Computed values

compound; space group; case; functional; remark; result
Bi2AlGaO6; Pcc2, No. 27; -; SevenNet-0 (machine-learned potential); -; bulk modulus 80 GPa
InSiS3; -; neutral In vacancy in a sheet, 30-atom cell; PBEsol; doubtful; work function 5.4 eV
Fe5GaP; P4/mmm; -; LDA; -; "density of states within about 0.4 eV of the Fermi level 0.974 states/eV per atom; spin polarisation near the Fermi level -61.96 %; largest spin moment on one atom 2.228 μB"
TiNiAg; I4mm, No. 107; (110)-oriented surface, thickness t = 11.2 Å; MACE-MPA-0 (machine-learned potential); -; surface energy 1.4 J/m²